At the PBEsol level, Ir₃Co₇ (P3m1) shows an enthalpy of formation of 0.1 eV/atom. At the SevenNet-l3i5 (machine-learned potential) level, Ga2AsSb (P3m1) shows an enthalpy of formation of -0.2 eV/atom.